Calculated properties

decomposition of AlI₃* to AlI₂* + I* over aluminum-terminated Al₃Ta(110) with preadsorbed chlorine (8.6 atoms/nm²), periodic surface cell of 1.4 square nanometres
functional: RPBE//rev-vdW-DF2
remark: the layer has a lower arrangement that the search missed; the surface itself rearranges; counts from the reactant's rearranged layer; may include a further rebuilding of the surface; it binds differently on the clean surface
ΔΔE_TS (covered − clean, each vs. gas phase): 2.89 eV

monoclinic hafnium(IV) oxide, Ba-S pair (Ba_{Hf}–S_{O}), charge -1, spin 1/2, on the O site with 3 Hf at a mean 2.08 Å, about C1 symmetry, nucleus: Ba with 6 O at 2.36 to 2.61 Å and 1 S at 2.97 Å, part of the defect, 2.97 Å from the atom with the most spin
functional: HSE
remark: this charge is never the stable one
quadrupole coupling constant eQV_zz/h of ¹³⁷Ba: 107 MHz
η: 0.28
site spin magnetisation (Voronoi-cell integration): 0.025 electrons
site-projected net spin of s character (PAW sphere): 0.001 electrons
local p-channel spin population (PAW-sphere projection): 0.010 electrons
d-orbital spin population in the atom's PAW sphere: 0.010 electrons

zirconium(IV) silicate (I4₁/amd), Pd-for-Zr substitution (Pd_{Zr})
functional: DD-RSH-CAM
remark: this charge state isn't settled
dNN(Pd–O) at q = -2: 2.19 Å
off-center displacement of Pd (charge state -2): 0.31 Å
dNN(Pd–O) at q = -3: 2.27 Å
off-center displacement of Pd (charge state -3): 0.00 Å

Ru(0001) with no preadsorbed species, band of the Ru-C stretch of CH bonded to two C and Ru (mixed with the skeletal bend at CH bonded to two C and Ru; one mode per cell) at the reacting site before the step C5H5* → C5H4* + H* (earlier: Cp is adsorbed alone), slab model with a cell area of 1.0 nm²
functional: r²SCAN+rVV10
remark: not checked against measurements
infrared band strength per cell for out-of-plane polarisation: 0.0 km/mol

N vacancy with added H near the Al₂O₃/GaN(0001) interface, 6.2 Å from the Al₂O₃/N-face GaN(0001̄) interface (interface 2), on the GaN side
functional: HISS
remark: one site in one model; shallow levels aren't counted; the passivant doesn't stay bonded at the defect
q(EF = E_VBM), GaN: 2 e
charge state with the lowest formation energy for EF at the CBM of GaN: 0.00 e

splitting of an acac ligand from adsorbed Ir(acac)3, giving adsorbed Ir(acac)2 and co-adsorbed acac, on the iridium (211) surface precovered with 5.5 CH₃ per square nanometre, 1.82 nm² cell, acac: acetylacetonate
functional: rev-vdW-DF2
d(Ir–O) at the transition state for the bond being cleaved: 2.42 Å
imaginary frequency of the transition state (magnitude, rigid slab): 139 cm-1
total net Bader charge of the adsorbed species in the TS geometry: -0.75 e
change in forward activation energy on including zero-point energy: -0.10 eV

H/NbN(100) with 5.2 H atoms nm⁻² adsorbed on the originally clean surface, in-plane supercell area: 0.78 nm2
functional: RPBE//r²SCAN+rVV10
remark: a rebuilt layer, which a real surface needn't reach
work function Φ: 3.28 eV
change in work function from the unmodified surface: 0.28 eV

bare, unpassivated (111) Cu₂O, C atom (bonded to H and 2 C; one of 5 alike) of intact adsorbed aniline, θ = 0.81 nm⁻²
functional: r²SCAN ΔSCF on r²SCAN+rVV10 geometries
remark: not checked against measurements; another termination may be more stable; the surface is metastable, as it has a lower form; includes a rearrangement of the slab
initial-state part of the C 1s shift (relative to C bonded to H and 2 C in gaseous aniline, a mean over 5 such atoms): 1.53 eV

HfSiO4 (I41/amd), Si on Hf's site next to a vacancy of Hf, charge 0, spin 1, about C1 symmetry, nucleus: O with 1 Si at 1.70 Å and 1 Hf at 2.37 Å, with the most spin
functional: PBEsol on HSE06 geometries
¹⁷O isotropic hyperfine coupling constant: -8.64 MHz
axial component of the ¹⁷O hyperfine tensor, (A∥ − A_iso)/2: -42.9 MHz
nuclear quadrupole coupling constant of ¹⁷O: -8.62 MHz
site spin magnetisation (Voronoi-cell integration): 0.626 electrons

the gas-phase dissociative electron attachment e⁻ + InCl2(iPr-amd) → InCl(iPr-amd)⁻ + Cl, iPr-amd: N,N'-diisopropylacetamidinato
functional: r²SCAN-D4//ωB97X-D3(BJ)
remark: not checked against measurements
thermochemical threshold Eth(0 K): 1.87 eV

noncrystalline SiO₂ surface with 4.1 OH per 100 Å², etch step (*O)3SiF + HBr(g) → (*O)2SiBrF + *OH (HBr breaking the Si-O back bond), reacting Si: initial d(Si-F) = 1.58 Å, d(Si-O) = 1.60, 1.61, 1.63 Å, 1.63 Å bond broken, 1.45 nm² supercell
functional: transition-state theory on rev-vdW-DF2//r²SCAN+rVV10
remark: r2SCAN+rVV10 missed its lab check on barriers; one patch of a glass that a learned potential made; one site of one small amorphous model; the reference surface relaxed to a lower form; the surface is metastable, as it has a lower form
log10 of the rate of passage through the TS in s⁻¹ per free site from the gas-phase reactant at 1 Torr and 25 °C: -15.0
log10 of the rate of passage through the TS in s⁻¹ per free site from the gas-phase reactant at 1 Torr and 250 °C: -7.5
log10 of the rate of passage through the TS in s⁻¹ per free site from the gas-phase reactant at 1 Torr and 600 °C: -3.4
base-10 logarithm of the first-order rate constant in s⁻¹ for reaction of the adsorbed reactant at 25 °C: -9.7
base-10 logarithm of the first-order rate constant in s⁻¹ for reaction of the adsorbed reactant at 250 °C: -0.5
base-10 logarithm of the first-order rate constant in s⁻¹ for reaction of the adsorbed reactant at 600 °C: 4.3

Rh-doped Σ11 (332)[11̄0] symmetric tilt grain boundary in bcc Mo, solute on the Mo site 0.7 Å away from the interface plane, boundary area of 0.93 nm² per solute atom
functional: r²SCAN
remark: this method missed its lab check
solute segregation energy, referenced to a substitutional site in bulk Mo (negative values favour segregation): -1.63 eV

insertion reaction SiH₂I₂ + GeH₂ → GeH₃SiHI₂ in the gas phase
functional: CCSD(T)//ωB97X-D3(BJ)
enthalpy change of the reaction at 298 K: -186.5 kJ/mol

elemental silicon-I, Pt-Na pair (Pt_{Si}–Naᵢ), charge 0, spin 1/2, about C1 symmetry, nucleus: Si with 4 Si at 2.35 to 2.36 Å, 5.93 Å from the atom with the most spin
functional: r²SCAN on HSE06 geometries
remark: the ground state is unsure
site spin magnetisation (Voronoi-cell integration): 0.029 electrons

monoclinic gallium sesquioxide, S-vacancy pair (S_{O}–V_{O}), O sites: CN = 3 to Ga, d_avg = 1.91 Å, and CN = 4 to Ga, d_avg = 2.01 Å, M = 1 μB (q = +3), 0 μB (q = +2)
functional: HISS
remark: one charge is never the lowest (negative U); the same atoms are lower as another defect; the pair isn't bound at some charges; such values missed their lab check
emission FWHM at 0 K for electron capture in charge state +3: 0.62 eV

W at the coincidence interface of Rh(111) with N-terminated WC-type TaN(0001), one solute atom per 1.00 nm², matched at 16:13 surface cells, rotated by 13.9°, TaN strained by 1.5% and 1.5%
functional: GGA-PBEsol
remark: the same calculation in r2SCAN missed its lab check; an idealized interface, with no sites tried inside the TaN; the fracture surfaces are metastable
solute-induced change in the work of separation per solute atom in the Rice-Wang model, solute on the TaN side after fracture (negative = embrittling): 1.08 eV

polar orthorhombic (Pca21) Hf0.5Zr0.5O2 with Y on 3.12% of the cation sites and H on 1.56% of the anion sites, stress-free, one quasi-random Zr16Hf15YO63H cell, uniform polarization reversal through the tetragonal structure
functional: HSE06 on r²SCAN+rVV10 geometries
computed band gap Eg (at the transition state): 5.8 eV

amorphous ternary oxide containing gallium and zinc in a mole ratio of 1 to 1, Zn atom (bonded to 4 O at 1.92 to 2.02 Å) (the lower in coupling of 2 such), quenched structure 4, no defects
functional: r²SCAN with semicore states
remark: such values missed their lab check; a learned potential made the glass
⁶⁷Zn NMR quadrupolar coupling parameter C_Q: -20.1 MHz

surface reaction Si₃H₈* + F* → SiH₃SiH₂SiH₂* + HF* on an Mo/Si-terminated tetragonal MoSi₂(110) slab
functional: harmonic transition-state theory on RPBE//rev-vdW-DF2
remark: a bond is so stretched that an adsorbate may be little more than its pieces
log10 of the reverse rate constant in s⁻¹ at 300 °C, per site at unit coverages: 8.7

amorphous In-Ga-Zn oxide (In:Ga:Zn = 1:4:1), O atom (bonded to 1 In, 1 Ga and 2 Zn; 2.88 Å from the defect) at an O vacancy holding one H (charge -1; as H on metal; the missing O was bonded to 1 In, 1 Ga and 1 Zn; nearest metals Zn at 2.2 Å, Ga at 2.2 Å, In at 2.5 Å, Ga at 2.8 Å and Zn at 3.1 Å)
functional: r²SCAN
remark: such values missed their lab check; a learned potential made the glass; it may ionize in a larger cell; metals trap two of the electrons, and in HSE06 such forms are almost never as stable as charge +1
¹⁷O quadrupolar coupling constant C_Q: 2.03 MHz
quadrupole asymmetry parameter η: 0.72

Ir(CO)* → Ir* + CO* on the Si-terminated IrSi(011) surface (b < a < c setting) with 15.3 Si nm⁻² preadsorbed, periodic surface cell of 1.57 square nanometres
functional: optB88-vdW//rev-vdW-DF2
remark: this method puts whole depositions too far uphill; the surface itself rearranges; the layer rearranges into a lower form than its reference; an adsorbed state may be short-lived; the layer is metastable
reaction energy relative to isolated adsorbed species, without coadsorbate interactions: 0.27 eV

α-aluminum(III) oxide (R3̄c), Hf-vacancy pair (Hf_{Al}–V_{Al}), charge +2, spin 2, about C1 symmetry, nucleus: Hf with 6 O at 1.93 to 2.22 Å, part of the defect, 4.4 Å from the atom with the most spin
functional: r²SCAN on HSE06 geometries
remark: the ground state is unsure
site spin magnetisation (Voronoi-cell integration): -0.003 electrons

O-vacancy defect near the interface of an amorphous HfO₂ film on amorphous Al₂O₃, distance from interface 1 into the amorphous Al₂O₃: 0.9 Å
functional: HSE
remark: one site in one model; a metastable level; this method missed its lab check
Et − Ev (+1/0), a-HfO₂: 3.37 eV

CuAu-I Ga₀.₅Al₀.₅As, Co-for-Ga substitution (Co_{Ga}), atomically ordered alloy
functional: DD-RSH-CAM
remark: this method missed its lab check
q_max (stable charge states): 0.00 e
lowest thermodynamically stable charge state: -1 e